DFT results

| compound | space group | functional | calculated E_g [eV] |
|---|---|---|---|
| Br2 Hf1 S2 | C2/m, monoclinic | r2SCAN+D4 | 1.95 |
| Cs2SnSe3 | C2/m | HSE06 hybrid DFT | 2.78 |